We ran r2SCAN+rVV10 on the reaction O-H* + HfCp(NMe2)3 → O-Hf(C5H5)(NMe2)2* + HNMe2 (HfCp(NMe2)3 = (cyclopentadienyl)tris(dimethylamido)hafnium) at a full inhibitor layer of 2,2,6,6-tetramethyl-3,5-heptanedione (enol) (bound by Hthd + OH* → C11H19O2* + H2O; 1.7 per nm²), less one molecule per cell, on a-HfO2 with a surface OH coverage of 6.7 per nm² (1.19 nm² supercell) (remark: one patch of a glass that a learned potential made) and found that its transition-state Bader charge of the reacting O atom is -1.34 e, its transition-state Bader charge of the reacting H atom is 0.61 e, its transition-state Bader charge of the reacting Hf atom is 2.42 e and its transition-state Bader charge of the reacting N atom is -1.24 e.